Relaxed structures from a DFT study of randomly placed Pd atoms on Ni sites in NiAl (Pm-3m); 25.0 per 100 lattice sites, or 50% of the Ni sites

They can include metastable forms, forms that only their symmetry keeps from distorting, and reference structures, such as a clean host or a free molecule. Many lattices were held, and may come from another functional. Learned potentials proposed many of the starting structures, and made any amorphous part.

A periodic cell (106 Al, 53 Ni and 53 Pd atoms), relaxed in PBEsol with the lattice free:
212
Lattice="0.0078 -11.8337 5.9089 2.9493 -5.9094 -11.799 14.8156 2.955 2.9671" pbc="T T T"
Al 4.408 -7.475 -10.243
Pd 11.894 -5.923 -8.851
Ni 2.929 -8.911 -8.828
Ni 5.865 -8.882 -8.826
Ni 2.964 -5.888 -8.831
Pd 5.882 -5.919 -8.812
Ni 8.836 -5.9 -8.836
Pd 17.743 -2.961 -8.79
Al 4.375 -13.328 -7.399
Al 4.342 -10.284 -7.418
Al 4.341 -7.385 -7.371
Al 7.392 -7.395 -7.366
Al 10.313 -7.411 -7.373
Al 7.324 -4.429 -7.358
Al 10.379 -4.438 -7.378
Al 7.448 -10.374 -7.331
Al 10.304 -10.435 -7.279
Al 13.462 -7.435 -7.309
Al 4.396 -4.409 -7.328
Al 13.35 -4.431 -7.304
Al 16.332 -4.469 -7.241
Pd 2.921 -14.782 -5.897
Ni 5.868 -14.792 -5.901
Ni 8.846 -11.851 -5.859
Pd 2.92 -11.827 -5.906
Pd 5.88 -11.831 -5.872
Ni 11.901 -11.81 -5.886
Pd 5.909 -8.852 -5.926
Ni 8.883 -8.892 -5.871
Pd 11.87 -8.899 -5.878
Ni 17.753 -8.887 -5.865
Ni 2.935 -8.85 -5.905
Pd 11.862 -5.953 -5.872
Ni 2.929 -5.909 -5.942
Ni 5.905 -5.925 -5.888
Pd 8.876 -5.908 -5.9
Ni 14.853 -5.912 -5.86
Ni 2.936 -2.982 -5.878
Ni 5.924 -2.999 -5.904
Ni 11.855 -2.967 -5.887
Pd 8.88 -2.948 -5.888
Pd 14.831 -2.936 -5.872
Ni 14.833 -8.893 -5.844
Al 7.37 -13.372 -4.462
Al 10.383 -13.229 -4.469
Al 16.23 -10.347 -4.455
Al 4.399 -7.358 -4.481
Al 4.453 -4.485 -4.536
Al 13.254 -1.481 -4.488
Al 10.32 -16.257 -4.397
Al 7.369 -16.194 -4.409
Al 4.463 -13.405 -4.367
Al 13.389 -13.197 -4.435
Al 10.345 -10.396 -4.446
Al 13.417 -10.416 -4.403
Al 4.345 -10.265 -4.419
Al 7.486 -10.311 -4.432
Al 10.273 -7.458 -4.381
Al 7.426 -7.359 -4.383
Al 13.481 -7.415 -4.404
Al 16.258 -7.369 -4.421
Al 7.368 -4.491 -4.395
Al 16.347 -4.496 -4.408
Al 1.452 -4.445 -4.441
Al 10.393 -4.362 -4.366
Al 13.34 -4.443 -4.423
Al 10.419 -1.499 -4.446
Al 16.388 -1.452 -4.429
Al 4.426 -16.202 -4.33
Pd 2.938 -11.853 -2.959
Ni 11.878 -11.825 -2.985
Ni 2.932 -8.842 -2.961
Pd 2.934 -5.926 -2.986
Ni 5.865 -5.931 -2.965
Ni 8.949 -5.882 -2.975
Pd 11.873 -5.94 -2.956
Ni 14.803 -5.901 -2.96
Pd 2.936 -2.988 -2.97
Pd 5.901 -2.985 -2.977
Ni 8.905 -2.967 -2.967
Ni 11.889 -2.933 -2.965
Ni 2.982 -14.782 -2.91
Ni 5.909 -14.789 -2.894
Pd 8.869 -14.757 -2.915
Pd 11.885 -14.746 -2.922
Pd 14.849 -14.744 -2.937
Pd 5.898 -11.809 -2.928
Pd 8.893 -11.846 -2.91
Ni 14.839 -11.83 -2.923
Ni 8.899 -8.893 -2.934
Pd 11.881 -8.926 -2.945
Ni 14.827 -8.903 -2.935
Pd 5.908 -8.848 -2.945
Pd 14.805 -2.971 -2.94
Al 7.47 -7.339 -1.588
Al 7.461 -4.488 -1.588
Al 13.351 -10.426 -1.469
Al 1.537 -10.253 -1.473
Al 4.342 -7.397 -1.458
Al 10.394 -7.398 -1.478
Al 13.351 -7.396 -1.477
Al 16.271 -7.318 -1.532
Al 16.318 -4.473 -1.519
Al 10.415 -4.405 -1.514
Al 10.444 -1.565 -1.481
Al 1.409 -1.519 -1.511
Al 7.442 -1.517 -1.514
Al 4.46 -13.406 -1.422
Al 7.324 -13.294 -1.383
Al 10.457 -13.241 -1.39
Al 13.319 -13.205 -1.436
Al 16.297 -13.232 -1.36
Al 7.438 -10.386 -1.418
Al 10.422 -10.389 -1.435
Al 16.212 -10.418 -1.439
Al 4.375 -10.294 -1.437
Al 1.481 -7.342 -1.424
Al 1.424 -4.489 -1.44
Al 4.373 -4.479 -1.433
Al 13.296 -4.397 -1.444
Al 4.373 -1.528 -1.423
Al 13.314 -1.532 -1.369
Pd 2.93 -11.842 0.011
Ni 5.888 -11.814 0
Ni 8.933 -11.833 0.031
Ni 11.864 -11.803 0.009
Pd 8.911 -8.852 0.002
Ni 11.877 -8.866 -0.028
Pd 14.815 -8.852 0.013
Ni 2.913 -8.803 0.035
Pd 5.942 -8.849 0.005
Ni 2.896 -5.908 0.033
Pd 5.934 -5.926 -0.031
Pd 8.94 -5.921 0.038
Ni 11.873 -5.9 -0.016
Pd 14.799 -5.861 0.013
Ni 2.898 -3.002 0.017
Pd 5.938 -2.986 0.002
Pd 8.897 -2.994 0.027
Ni 11.858 -2.998 -0.02
Ni 14.84 -2.969 0.021
Ni 14.778 -0.058 0.005
Pd 2.901 0.008 0.015
Pd 5.9 0.004 0.025
Pd 8.942 -0.002 -0.018
Ni 11.891 -0.049 0.008
Ni 14.777 -11.848 0.055
Al 4.468 -13.356 1.38
Al 7.39 -13.291 1.425
Al 4.451 -10.302 1.449
Al 10.456 -10.34 1.425
Al 13.271 -10.335 1.418
Al 13.34 -1.568 1.427
Al 10.475 1.486 1.423
Al 13.345 1.479 1.361
Al 1.408 -13.341 1.518
Al 16.319 -10.458 1.47
Al 7.392 -10.39 1.459
Al 1.419 -10.304 1.508
Al 4.428 -7.364 1.479
Al 10.53 -7.391 1.496
Al 13.216 -7.381 1.477
Al 1.414 -7.333 1.458
Al 1.446 -4.451 1.493
Al 7.387 -4.497 1.545
Al 10.54 -4.453 1.504
Al 4.347 -4.436 1.468
Al 13.286 -4.366 1.485
Al 4.378 -1.535 1.512
Al 7.38 -1.452 1.529
Al 10.507 -1.537 1.453
Al 7.36 -7.386 1.577
Pd 14.787 -11.855 2.95
Pd 8.925 -11.844 2.947
Pd 14.786 -8.867 2.948
Pd 2.955 -8.842 2.948
Pd 2.942 -11.832 2.957
Pd 5.875 -11.82 2.963
Pd 11.89 -11.826 2.993
Pd 8.946 -8.871 2.963
Ni 11.888 -8.876 2.987
Ni 5.922 -8.839 2.963
Pd 2.948 -5.896 2.996
Ni 5.883 -5.931 2.97
Pd 8.957 -5.922 3.021
Ni 11.911 -5.9 2.997
Pd 14.757 -5.892 2.97
Pd 5.906 -3.006 2.981
Pd 8.965 -2.982 2.978
Ni 11.923 -2.971 3
Ni 14.764 -2.953 2.981
Pd 11.908 -0.007 2.979
Pd 14.782 -0.032 2.967
Al 1.422 -10.326 4.392
Al 7.351 -10.275 4.436
Al 10.502 -10.311 4.484
Al 13.326 -10.32 4.544
Al 4.463 -10.238 4.489
Al 4.526 -7.421 4.482
Al 7.324 -7.355 4.47
Al 10.509 -7.363 4.474
Al 13.293 -7.394 4.499
Al 10.513 -4.461 4.483
Al 13.319 -4.395 4.488
Al 13.346 -1.557 4.532
Ni 5.954 -8.837 5.94
Pd 8.92 -8.833 5.917
Ni 11.881 -8.834 5.929
Ni 14.812 -8.844 5.92
Ni 11.898 -5.898 5.906
Ni 14.775 -5.877 5.904
Al 13.326 -7.358 7.3

A periodic cell (106 Al, 53 Ni and 53 Pd atoms), relaxed in PBEsol with the lattice free:
212
Lattice="-2.9497 5.8969 -11.8117 2.9545 -11.7875 -5.904 -14.8573 -2.975 0.014" pbc="T T T"
Al -7.477 -4.453 -16.281
Al -1.482 -4.412 -16.251
Al -13.333 -7.379 -16.152
Al -10.388 -7.398 -16.235
Al -7.371 -7.413 -16.247
Al -4.545 -7.398 -16.234
Al -4.47 -4.501 -16.231
Pd -8.901 -8.878 -14.756
Ni -14.859 -5.898 -14.757
Pd -8.896 -5.921 -14.771
Ni -5.986 -5.913 -14.761
Ni -11.839 -2.969 -14.767
Pd -5.949 -2.935 -14.767
Pd -2.959 -2.901 -14.755
Ni -11.845 -8.864 -14.711
Pd -11.846 -5.88 -14.721
Pd -2.965 -5.929 -14.729
Pd 0.019 -5.88 -14.738
Pd -14.805 -2.991 -14.736
Pd -8.911 -2.927 -14.74
Al -13.365 -10.353 -13.257
Al -10.384 -10.348 -13.259
Al -4.56 -7.398 -13.3
Al -4.475 -4.486 -13.293
Al -16.323 -1.58 -13.277
Al -13.326 -1.495 -13.306
Al -10.36 -1.437 -13.251
Al -7.464 -1.374 -13.27
Al -4.464 -1.332 -13.303
Al -4.442 1.346 -13.299
Al -7.501 1.407 -13.312
Al -10.372 -7.39 -13.207
Al -7.397 -7.437 -13.234
Al -13.393 -7.341 -13.232
Al -1.443 -7.332 -13.167
Al -13.395 -4.5 -13.23
Al -7.466 -4.456 -13.25
Al -10.359 -4.439 -13.205
Al -1.422 -4.408 -13.213
Al -1.433 -1.449 -13.246
Pd -14.813 -0.034 -11.867
Pd -11.867 2.922 -11.855
Ni -8.908 2.91 -11.852
Pd -11.877 -8.862 -11.791
Ni -8.925 -8.873 -11.766
Pd -3.016 -8.834 -11.794
Ni -0.029 -8.845 -11.798
Ni -8.9 -5.96 -11.816
Ni -14.86 -5.925 -11.796
Ni -11.846 -5.924 -11.795
Pd -5.964 -5.908 -11.769
Ni -3.006 -5.895 -11.812
Ni 0.03 -5.856 -11.775
Ni -14.819 -3.005 -11.787
Pd -11.893 -2.959 -11.826
Ni -8.901 -2.921 -11.821
Pd -5.94 -2.922 -11.824
Pd -3.002 -2.921 -11.818
Ni -11.863 0.025 -11.82
Ni -8.921 0.009 -11.845
Ni -5.986 0.023 -11.841
Ni -2.932 -0.006 -11.819
Pd -14.824 2.946 -11.847
Pd -5.97 2.927 -11.842
Pd -2.94 2.926 -11.813
Ni -5.932 -8.861 -11.739
Al -13.423 -10.364 -10.359
Al -13.359 -7.301 -10.378
Al -1.5 -7.276 -10.384
Al -13.354 -4.52 -10.377
Al -10.381 -4.514 -10.398
Al -7.526 -4.415 -10.403
Al -1.529 -4.444 -10.358
Al -16.272 -1.542 -10.351
Al -1.458 -1.471 -10.394
Al -10.356 -1.444 -10.444
Al -7.441 -1.395 -10.397
Al -7.477 1.437 -10.372
Al -4.495 1.364 -10.385
Al -10.327 1.454 -10.409
Al -4.47 4.446 -10.381
Al -10.277 -10.359 -10.276
Al -7.457 -10.28 -10.27
Al -7.476 -7.484 -10.342
Al -10.352 -7.354 -10.349
Al -4.47 -7.356 -10.302
Al -4.363 -4.452 -10.281
Al -13.375 -1.46 -10.348
Al -4.483 -1.393 -10.349
Al -13.389 1.41 -10.285
Al -4.543 -10.308 -10.234
Al -16.218 1.432 -10.238
Ni -11.889 -11.785 -8.87
Ni -8.853 -11.785 -8.868
Ni -5.975 -11.807 -8.866
Pd -11.87 -8.855 -8.894
Ni -5.961 -8.82 -8.858
Pd -0.022 -8.81 -8.853
Pd -11.857 -2.997 -8.88
Pd -5.934 -2.941 -8.876
Pd -2.954 -0.025 -8.86
Ni -8.937 2.928 -8.867
Pd -5.924 2.906 -8.863
Pd -2.96 2.922 -8.853
Ni -8.907 -8.847 -8.815
Pd -2.978 -8.818 -8.821
Ni -11.862 -5.92 -8.834
Pd -8.913 -5.921 -8.803
Pd -6.009 -5.891 -8.838
Ni -2.995 -5.898 -8.846
Pd 0.027 -5.846 -8.842
Pd -14.805 -2.968 -8.802
Pd -8.936 -2.953 -8.845
Ni -2.96 -2.945 -8.848
Pd -0.017 -2.936 -8.828
Ni -14.826 -0.053 -8.781
Pd -11.838 -0.044 -8.823
Pd -8.932 -0.014 -8.801
Ni -5.991 0.001 -8.84
Al -10.357 -13.221 -7.504
Al -1.522 -10.383 -7.38
Al -10.349 -10.307 -7.424
Al -7.389 -10.292 -7.419
Al -4.59 -10.348 -7.418
Al 1.483 -10.305 -7.387
Al -1.581 -4.472 -7.372
Al -4.475 -1.476 -7.373
Al -7.484 1.509 -7.391
Al -13.329 -10.302 -7.332
Al -7.406 -7.484 -7.335
Al -13.268 -7.382 -7.298
Al -10.422 -7.422 -7.331
Al -4.519 -7.324 -7.338
Al -1.541 -7.239 -7.326
Al -13.271 -4.467 -7.283
Al -4.457 -4.455 -7.349
Al -10.459 -4.442 -7.283
Al -7.401 -4.365 -7.261
Al -13.317 -1.51 -7.277
Al -7.415 -1.532 -7.316
Al -1.507 -1.434 -7.321
Al -4.424 1.433 -7.335
Al -10.384 1.531 -7.267
Al -1.471 1.459 -7.287
Al -10.432 -1.542 -7.236
Pd -11.838 -11.793 -5.89
Pd -8.867 -11.801 -5.937
Ni -5.969 -11.828 -5.927
Pd -3.049 -11.816 -5.943
Ni -0.044 -11.803 -5.909
Ni -11.847 -8.88 -5.899
Ni -8.926 -8.868 -5.93
Ni -5.931 -8.857 -5.927
Pd -3.023 -8.825 -5.888
Pd -0.064 -8.828 -5.905
Pd -8.892 -5.9 -5.88
Ni -5.987 -5.897 -5.894
Ni -3.039 -5.876 -5.884
Ni 0.04 -5.872 -5.912
Ni -14.772 -2.994 -5.877
Ni -5.94 -2.957 -5.864
Pd -3.017 -2.951 -5.876
Pd -0.012 -2.981 -5.9
Ni -11.839 0.017 -5.86
Pd -5.987 -0.003 -5.88
Ni -2.986 0.001 -5.888
Ni -11.833 -5.952 -5.849
Ni -11.875 -2.956 -5.843
Ni -8.932 -2.967 -5.84
Pd -14.802 -0.022 -5.845
Pd -8.924 -0.023 -5.829
Al -7.422 -10.258 -4.506
Al -13.315 -7.437 -4.456
Al -10.397 -7.444 -4.46
Al -7.405 -7.434 -4.482
Al -4.523 -7.276 -4.458
Al -1.479 -1.411 -4.502
Al -4.434 1.457 -4.453
Al -1.49 1.468 -4.491
Al -10.359 -10.277 -4.429
Al 1.483 -7.304 -4.45
Al -1.511 -7.237 -4.425
Al -1.498 -4.561 -4.434
Al -4.558 -4.486 -4.426
Al -13.25 -4.445 -4.446
Al -10.449 -4.392 -4.417
Al -7.373 -4.367 -4.419
Al -7.44 -1.56 -4.351
Al -13.257 -1.477 -4.407
Al -10.415 -1.526 -4.379
Al -4.562 -1.496 -4.398
Ni -11.86 -5.96 -3.004
Pd -8.881 -5.925 -2.983
Ni -5.99 -5.904 -2.983
Ni -3.05 -5.893 -2.963
Ni 0.032 -5.897 -2.963
Pd -14.821 -2.962 -2.995
Ni -11.845 -2.956 -2.953
Ni -8.918 -2.997 -2.981
Pd -2.983 -3.007 -2.968
Pd -0.01 -2.987 -2.979
Ni -6.003 0.01 -2.962
Pd -2.997 -0.035 -2.96
Ni -5.962 -2.98 -2.93
Al -13.288 -4.469 -1.579
Al -10.395 -4.448 -1.57
Al -10.343 -1.467 -1.59
Al -7.454 -1.5 -1.566
Al -7.379 -4.441 -1.495
Al -4.555 -1.507 -1.502
Al -1.513 -1.454 -1.459
Pd -14.796 -2.977 -0.01

A periodic cell (106 Al, 53 Ni and 53 Pd atoms), relaxed in PBEsol with the lattice free:
212
Lattice="0.0001 -5.9149 11.8405 -8.8952 8.8857 5.9269 -11.8373 -8.8668 -2.9574" pbc="T T T"
Al -10.451 -7.299 -1.462
Al -13.302 -7.25 -1.422
Pd -11.858 -8.896 0.032
Ni -14.865 -5.872 0.014
Ni -11.822 -5.862 0.009
Pd -8.863 -5.909 0.029
Ni -8.866 -2.954 -0.014
Pd -5.883 -2.982 0.006
Pd -0.026 0 0.029
Al -13.351 -4.482 1.422
Al -13.299 -7.314 1.451
Al -7.345 -4.473 1.537
Al -16.34 -4.434 1.542
Al -10.307 -4.432 1.472
Al -1.45 -1.598 1.474
Al -10.347 -1.481 1.504
Al -7.361 -1.521 1.457
Al -4.456 -1.513 1.467
Al -13.366 -1.355 1.529
Al -4.461 1.492 1.485
Al -10.362 -7.387 1.555
Al -4.468 -4.485 1.552
Ni -11.856 -8.863 2.951
Ni -8.911 -8.867 2.955
Pd -14.813 -5.891 3.043
Pd -11.819 -5.859 2.98
Ni -8.889 -5.9 2.992
Ni -5.896 -5.899 2.975
Ni -17.788 -2.969 2.979
Pd -8.834 -2.952 3.001
Ni -5.904 -2.982 3.003
Pd -2.975 -2.981 3.007
Pd -14.819 -2.912 2.976
Pd -11.861 -2.923 2.993
Pd -17.802 0.037 2.993
Ni -14.804 0.015 3.008
Ni -11.821 0.014 2.975
Pd -8.895 0.013 3.001
Pd -5.935 -0.036 2.986
Pd -2.951 0.013 2.972
Ni -8.868 2.979 2.988
Pd -5.966 3.001 2.964
Al -7.365 -7.364 4.336
Al -13.23 -10.398 4.402
Al -10.459 -10.333 4.39
Al -10.361 -7.465 4.367
Al -7.346 -4.489 4.418
Al -16.351 -1.497 4.441
Al -13.276 -7.422 4.474
Al -4.429 -4.521 4.459
Al -16.377 -4.406 4.475
Al -13.324 -4.41 4.549
Al -10.327 -4.354 4.514
Al -19.269 -1.604 4.473
Al -1.416 -1.584 4.527
Al -4.473 -1.508 4.49
Al -13.248 -1.373 4.483
Al -13.295 1.43 4.459
Al -10.37 1.434 4.479
Al -16.23 1.504 4.46
Al -7.401 1.494 4.528
Al -4.498 1.528 4.5
Al -13.266 4.475 4.481
Al -10.379 4.509 4.464
Al -7.427 4.459 4.526
Al -7.414 -1.458 4.553
Al -10.388 -1.431 4.578
Ni -11.834 -11.817 5.877
Pd -14.794 -8.858 5.93
Ni -11.844 -8.886 5.884
Pd -8.903 -8.874 5.923
Ni -14.824 -5.94 5.932
Pd -8.869 -5.936 5.89
Ni -5.908 -5.937 5.926
Pd -5.921 -2.995 5.932
Ni -2.978 -2.992 5.927
Pd -17.811 0.024 5.944
Pd -2.927 -0.015 5.909
Ni -8.917 5.913 5.931
Pd -11.794 -5.948 5.95
Ni -17.791 -2.935 5.967
Pd -14.815 -2.916 5.96
Ni -11.844 -2.897 5.961
Ni -8.864 -2.921 5.968
Pd -14.812 0.043 5.965
Ni -8.894 0.032 5.956
Ni -5.95 0.04 5.952
Ni -11.804 0.052 5.988
Ni -14.8 2.967 5.954
Pd -11.851 2.955 5.989
Pd -8.904 2.962 5.967
Ni -5.968 2.98 5.979
Ni -11.847 5.891 5.97
Al -1.488 -4.451 7.322
Al -13.231 -10.322 7.398
Al -10.464 -10.329 7.411
Al -16.347 -7.421 7.431
Al -13.279 -7.439 7.432
Al -7.354 -7.365 7.414
Al -4.372 -7.289 7.412
Al -16.329 -4.466 7.362
Al -13.28 -4.463 7.373
Al -4.394 -4.549 7.363
Al -7.4 -4.443 7.395
Al -10.335 -4.34 7.382
Al -13.245 -1.37 7.416
Al -10.316 -1.417 7.391
Al -7.472 -1.394 7.41
Al -4.491 -1.424 7.365
Al -7.43 1.423 7.417
Al -4.529 1.478 7.411
Al -7.429 4.516 7.427
Al -10.433 -7.499 7.469
Al -19.306 -1.509 7.457
Al -16.336 -1.409 7.457
Al -10.363 1.441 7.491
Al -16.266 1.538 7.521
Al -13.321 1.51 7.498
Al -10.333 4.473 7.468
Ni -17.818 -5.904 8.843
Pd -14.803 -5.915 8.833
Pd -8.913 -5.925 8.844
Ni -5.913 -5.927 8.849
Pd -2.979 -2.952 8.84
Ni -11.85 -11.803 8.867
Pd -8.883 -11.824 8.857
Ni -14.785 -8.871 8.871
Ni -11.882 -8.902 8.894
Ni -8.865 -8.893 8.87
Pd -5.86 -8.875 8.852
Ni -11.809 -5.928 8.868
Ni -2.901 -5.918 8.876
Pd -17.789 -2.983 8.876
Pd -14.809 -2.943 8.881
Pd -11.829 -2.925 8.866
Ni -8.851 -2.924 8.851
Pd -5.933 -2.925 8.864
Ni -14.778 0.038 8.878
Ni -8.9 0.047 8.885
Ni -5.959 0.016 8.866
Ni -11.825 0.05 8.891
Pd -6.003 2.946 8.899
Ni -11.804 2.974 8.908
Ni -8.9 2.968 8.871
Ni -8.89 5.889 8.938
Al -13.302 -10.372 10.334
Al -10.383 -10.314 10.319
Al -10.351 -7.488 10.284
Al -13.312 -7.399 10.276
Al -7.38 -7.409 10.34
Al -4.389 -7.364 10.319
Al -16.347 -7.349 10.305
Al -19.301 -4.478 10.322
Al -7.364 -4.487 10.305
Al -4.474 -4.546 10.297
Al -10.384 -4.405 10.306
Al -1.443 -4.386 10.316
Al -16.295 -1.383 10.285
Al -13.285 -1.415 10.313
Al -10.315 -1.405 10.298
Al -7.451 -1.348 10.314
Al -10.324 1.541 10.318
Al -13.308 1.571 10.297
Al -7.423 -10.314 10.389
Al -16.34 -4.553 10.39
Al -13.289 -4.465 10.37
Al -4.5 -1.356 10.379
Al -7.469 1.462 10.382
Al -10.344 4.403 10.399
Al -7.506 4.425 10.365
Pd -14.808 -8.832 11.822
Ni -17.834 -5.923 11.838
Ni -14.805 -5.944 11.794
Pd -11.818 -5.93 11.813
Pd -8.873 -5.946 11.828
Ni -5.92 -5.924 11.819
Pd -17.782 -2.95 11.809
Pd -14.791 -2.952 11.823
Ni -11.834 -2.937 11.798
Pd -8.899 -2.946 11.772
Pd -5.941 -2.943 11.805
Pd -2.983 -2.93 11.791
Ni -5.962 0.032 11.823
Pd -14.782 0.061 11.806
Pd -11.812 0.053 11.801
Ni -8.906 0.064 11.828
Ni -11.821 2.972 11.796
Ni -8.911 2.954 11.815
Pd -11.84 -8.869 11.86
Pd -2.944 -5.904 11.859
Ni -8.902 5.851 11.862
Al -7.401 1.526 13.204
Al -16.294 -7.301 13.316
Al -16.247 -4.536 13.271
Al -13.323 -4.496 13.323
Al -19.306 -4.378 13.286
Al -10.378 -4.393 13.334
Al -7.416 -4.431 13.318
Al -13.237 -1.473 13.289
Al -10.36 -1.47 13.295
Al -16.307 -1.439 13.335
Al -7.457 -1.421 13.259
Al -4.437 -1.413 13.273
Al -10.4 1.539 13.277
Pd -14.785 -2.951 14.82
Pd -11.806 -2.948 14.815
Ni -11.855 0.03 14.776
Pd -8.913 0.015 14.779
Pd -5.952 0.048 14.797
Pd -8.908 2.943 14.803
Al -10.454 1.411 16.299
Al -7.411 1.449 16.346
